Computed values

At the PBEsol level, Cd4SSe2Te (space group Pmm2) (-2% uniaxial strain along [010]) shows a longest distance from Se to its first shell of neighbours of 2.642 Å and a mean transverse strain of 0.719 %.
According to PBEsol, TiSiC2 (space group R3m) (remark: without LO-TO splitting) has a highest zone-center phonon of 753 cm⁻¹.
At the PBE level, ordered Ba0.5Sr0.5TiO3 (space group Pm) (+2.4% biaxial strain in the (001) plane) shows a longest distance from Ba to its first shell of neighbours of 2.974 Å and a strain normal to the (001) plane of -2.848 %.
At the PET-MAD-S 1.6 (machine-learned potential) level, half-Heusler yttrium palladium bismuthide (space group F-43m) (+1% uniaxial strain along [110]) shows a volume of 25.0 Å³ per atom.
According to r2SCAN, TiCoRbF7 (space group Cmcm) has a largest spin moment on one atom of 2.760 μB.
According to LDA, GeSiN2O (space group P21) (+2% biaxial strain in the (100) plane) has a volume of 13.0 Å³ per atom.
At the MACE-MPA-0 (machine-learned potential) level, AuV6Si (space group Pm-3) shows a lowest optical phonon at the zone centre (negative if imaginary) of 101.2 cm⁻¹.
According to PET-OMat-S (machine-learned potential), SnGe7 (space group Pmm2) (-0.8% biaxial strain in the (001) plane) has a volume of 25.2 Å³ per atom.
At the HSE06+D3(BJ) level, wurtzite copper(I) iodide (space group P63mc) shows a computed smallest direct gap of 2.629 eV. When CuI (γ, cubic, F-43m) is measured, the band gap is 3.12 eV (direct, at low temperature).
At the PBE level, dititanium carbide (space group R-3m) (-1.5% biaxial strain in the (10-10) plane) shows a density of states within about 0.2 eV of the Fermi level of 0.588 states/eV per atom, a mean Fermi velocity of 3.026 10⁵ m/s, an energy relative to the unstrained cell of 5.226 meV/atom and a mean in-plane stress, positive in tension of -4.470 GPa.
According to PBE, ordered WS1.75Se0.25 (space group P3m1) has a hole mass (harmonic mean over directions) of 0.796 m_e.
At the PBEsol level, Sc5InN6 (space group P4/mmm) (remark: without LO-TO splitting) shows a highest zone-center phonon of 615 cm⁻¹.
According to PBEsol, Cu6S4SeTe (space group P3m1) has a formation energy of -0.16 eV per atom.
At the PBEsol level, LuYSi2O7 (space group C2) shows a volume of 12.8 Å³ per atom.
According to PBEsol+U, Pb2HfTiO6 (space group Amm2) has a computed band gap of 2.69 eV.
At the HSE06 level, ordered PbSnS1.5Se0.5 (space group Pm) (+1.5% shear strain between [010] and [100]) (remark: doubtful: the step to a band edge, which was taken from another method's bands, may not hold here) shows a computed band gap of 0.00 eV.
According to PBE, Co2PtMn (space group P4mm) has a magnetic moment of 1.71 μB per atom.
According to PBE, NiAs-type chromium antimonide has a magnetic moment of 1.25 μB per atom.
At the PET-MAD-S 1.6 (machine-learned potential) level, ordered GaP0.25As0.5Sb0.25 (space group R3m) shows a shear modulus (Hill average) of 39.61 GPa, a Young's modulus (Hill average) of 98.02 GPa, an elastic constant C11 of 119.4 GPa, an elastic constant C12 of 36.11 GPa, an elastic constant C13 of 28.55 GPa and an elastic constant C33 of 134.5 GPa.
At the PBE level, Sc4InAl2N7 (space group R3m) (+0.75% uniaxial strain along [1-100]) shows an energy relative to the unstrained cell of 0.556 meV/atom and a uniaxial stress, positive in tension of 2.313 GPa.
At the r2SCAN level, Ti2ZrBa3O9 (space group Pmm2) (-2% uniaxial strain along [001]) shows an energy relative to the unstrained cell of 3.183 meV/atom and a uniaxial stress, positive in tension of -3.582 GPa.
According to LDA, a 2D slab of germanium selenide (+3% biaxial strain in its plane) has a computed band gap of 1.07 eV.
According to r2SCAN, ordered W0.375Mo0.625 (space group Cmm2) has a density of states within about 0.2 eV of the Fermi level of 0.534 states/eV per atom.
At the PBE+D3(BJ) level, AuBiSe2 (space group P3m1) shows a formation energy of 0.03 eV per atom.
At the PET-OMat-S (machine-learned potential) level, Ir5B4 (space group P63/mmc) shows a formation energy of -0.17 eV per atom.
According to r2SCAN, AuNaC2N2 (space group R-3) (at 5 GPa) has a volume of 14.8 Å³ per atom.
At the optB88-vdW level, ordered Mg0.5Zn0.5S (space group P4/mmm) shows a volume of 17.2 Å³ per atom.
At the PBE level, AuCuSn8 (space group C222) (remark: doubtful) shows a density of states within about 0.2 eV of the Fermi level of 0.484 states/eV per atom.
At the RPBE level, ScLiS2 (space group R-3m) shows a computed smallest direct gap of 2.480 eV.
At the PBEsol level, ordered Si0.5Ge2.5P4 (space group Pm) shows a formation energy of 0.20 eV per atom.
According to PBE, Ti3CrZn2C (space group Fd-3m) has a magnetic moment of 0.28 μB per atom.
According to PBE, AlFe2V (space group Fm-3m) (remark: doubtful) has a density of states within about 0.2 eV of the Fermi level of 0.087 states/eV per atom.